DFT results

According to r²SCAN, IrPt₃Cu₂Al₃ (space group #25) has an enthalpy of formation of -0.26 eV/atom. At the TM level, TiTaMoCo (space group #216) shows a DOS near E_F (about ±0.2 eV) of 0.553 states/eV per atom and a mean magnitude of the group velocity on the Fermi surface of 3.131 10⁵ m/s. According to GGA-PBEsol, CsTaF₆ (space group #166) has a volume of 19.5 A^3/atom. According to LDA, InAl5Sb6 (space group Pm) (+0.5% biaxial strain in the (001) plane) (remark: doubtful: the result may have an error that comes from the set-up or the analysis) has a CBM effective mass of 0.15 mₑ. According to LDA, Hf₂NbSe₂Te₄ (space group #156) (under biaxial strain of +4.5% in the (0001) plane, other dimensions fixed) has a DOS near E_F (about ±0.2 eV) of 0.409 states/eV per atom. At the AM05 level, AuZnAs (space group P-42m) (remark: doubtful) shows a DOS near E_F (about ±0.4 eV) of 0.320 states/eV per atom. At the HSE level, Sc₃InGa₂N₆ (space group #38) shows a calculated energy band gap of 1.91 eV. According to MACE-MPA-0 (machine-learned potential), CsPrCdSe₃ (space group #63) (-1% isotropic strain within the (001) plane) has a total energy per atom referenced to zero strain of 1.004 meV/atom and a mean in-plane stress σ_∥ (positive = tensile) of -0.471 GPa. At the HSE06+D3(BJ) level, PAt₃ (space group #148) (under biaxial strain of +1.5% in the (0001) plane, other dimensions fixed) shows a calculated smallest direct gap of 2.191 eV. According to LDA, Sr₂CoNbO₆ (space group #225) (remark: doubtful) has a CBM effective mass of 0.45 mₑ. According to GFN1-xTB (tight binding), anti-CdI2-type Ti2O (space group P-3m1) (-1% uniaxial strain along [1-100]) has a DOS near E_F (about ±0.2 eV) of 2.299 states/eV per atom, a mean magnitude of the group velocity on the Fermi surface of 0.792 10⁵ m/s, a total energy per atom referenced to zero strain of 0.683 meV/atom and an applied uniaxial stress (σ > 0 for tension) of -1.851 GPa. According to PET-MAD-S 1.6 (machine-learned potential), LaPdAs (space group P-6m2) (remark: without LO-TO splitting) has an ω_max(Γ) of 203 cm^-1. According to r²SCAN+rVV10, VNbO5 (space group P4/nmm) (+1.5% uniaxial strain along [100]) has a hole effective mass (harmonic mean over directions) of 2.153 mₑ. At the r²SCAN level, Cu₃PSe₄ (space group #121) (remark: doubtful) shows a CBM effective mass of 0.07 mₑ. According to GGA-PBEsol, MgTi₂TaO₆ (space group #146) (-0.8% isotropic strain within the (0001) plane) has a total energy per atom referenced to zero strain of 1.372 meV/atom and a mean in-plane stress σ_∥ (positive = tensile) of -2.457 GPa. According to r²SCAN, PbCd₄Se₅ (space group #44) (-4.5% strain along [001], no Poisson relaxation) has a CBM effective mass of 0.56 mₑ. At the GGA-PBEsol level, Sr2BiTaO6 (space group Fm-3m) shows a volume of 15.3 A^3/atom. According to GGA-PBEsol, Zr2BC (space group Cmcm) has a θ_D^el of 652.3 K. At the vdW-DF level, NaLi2Ba3SbBi2 (space group Cm) (remark: doubtful: it includes the strain energy of another functional's geometry) shows an enthalpy of formation of -0.92 eV/atom. At the vdW-DF3-opt1 level, CaPtGe₂ (space group #166) shows a calculated energy band gap of 0.00 eV. According to r²SCAN+D3(BJ), CdI2-type SiS₂ (under +4.5% shear between [0001] and [112̄0]) has a total energy per atom referenced to zero strain of 1.195 meV/atom and a σ_shear of 0.466 GPa. According to HSE, BaVMnP₂ (space group #119) (under biaxial strain of -2.25% in the (001) plane, other dimensions fixed) (remark: doubtful) has a DOS near E_F (about ±0.2 eV) of 0.175 states/eV per atom, a spin polarization P close to the Fermi level of -81.59 % and a largest atomic spin magnetic moment of 3.681 μ_B. At the GGA-PBEsol level, AgCu₂ (space group #63) shows a volume of 13.2 A^3/atom. At the SOGGA level, BaCrF6 (space group R-3m) (spins alternating (0001) planes) (remark: doubtful: it includes the strain energy of another functional's geometry) shows an energy referenced to the state obtained from a ferromagnetic (FM) initial guess of 36.78 meV per Cr atom.